r2SCAN+rVV10 gives HgSn10As30 (space group R-3m) a density of 5.93 g/cm³, an energy above competing phases of 28 meV/atom, a cohesive energy of 3.13 eV/atom and a states at Fermi level of 0.23 per eV per atom.